DFT results

[hybrid DFT (HSE06)] NbRh [P4/mmm, #123], (101) slab, 9.1 Å thick: theoretical band gap = 0.00 eV; vs experiment: bulk NbRh (L1_0, P4/mmm): band gap = 0 eV (a metal, no gap)
[DFT (r2SCAN)] Nb2C [P-3m1], Sb substituting for Nb, 1 in 18: substitution energy E_sub = 3.06 eV
[DFT (r2SCAN)] Ba4Ga [I4/m, #87], (101) slab, 11.6 Å thick: mean nearest-neighbour distance = 3.319 Å, geometric slab thickness excluding atomic radii = 11.28 Å, minimum atomic pair distance r_min = 3.254 Å
[WC] PbZrF6, (110)-oriented slab, ≈9-Å-thick layer: theoretical minimum direct energy gap = 5.245 eV
[hybrid DFT (HSE06)] BaMgAg [Pnma, #62], (001) slab, 13.5 Å thick: electronic DOS in a window of about ±0.2 eV centered on the Fermi energy = 0.610 states/eV per atom
[r2SCAN+SOC] Zr2Ta3C5 [C2/m], Ge substituting for C (site 3 of 3), 1 in 15: electronic DOS in a window of about ±0.4 eV centered on the Fermi energy = 0.275 states/eV per atom
[hybrid DFT (HSE06)] PdNiCuIn2 [P3m1, #156]: theoretical band gap = 0.00 eV
[HSE12s] LiZrRhSn [F-43m, #216], substitutional cobalt impurity at the rhodium site, 1 out of 8: theoretical largest energy gap near the Fermi level = 1.465 eV, theoretical energy separation between the highest filled and lowest empty states = 1.465 eV
[BEEF-vdW] Y2Ni8InSnAl4 [C2/m, #12]: electronic DOS in a window of about ±0.4 eV centered on the Fermi energy = 0.646 states/eV per atom, alloy formation enthalpy from the R-3m parent compounds YNi4SnAl2 and YNi4InAl2 = -0.016 meV/atom
[hybrid DFT (HSE06)] Ga2SiS [I-42d], (110) surface, 7.8 Å film: mean nearest-neighbour distance = 2.364 Å, geometric slab thickness excluding atomic radii = 7.085 Å, minimum atomic pair distance r_min = 2.333 Å
[DFT (r2SCAN)] MgZr6Sn [P-6m2], neutral Zr vacancy (site 1 of 2), 24-atom cell: electronic DOS in a window of about ±0.4 eV centered on the Fermi energy = 0.957 states/eV per atom
[optB86b-vdW] Rh5Pt [P4/mmm]: electronic DOS in a window of about ±0.2 eV centered on the Fermi energy = 1.441 states/eV per atom
[rVV10] Hf2TaS3Te3 [Cm, #8], atomically thin sheet, 1 monolayer: formation energy = -0.92 eV/atom
[hybrid DFT (HSE06)] ZrTa4C5 [I4/mmm], W substituting for Ta (site 2 of 2), 1 in 20 (remark: doubtful: it includes the strain energy of another functional's geometry): substitution energy E_sub = 2.03 eV
[hybrid DFT (HSE06)] HfAuAl [P-6m2, #187], (11-20) slab, 11.0 Å thick: theoretical band gap = 0.00 eV
[v2-sregTM] Ti5TaAl6 [Cmmm]: electronic DOS in a window of about ±0.4 eV centered on the Fermi energy = 0.766 states/eV per atom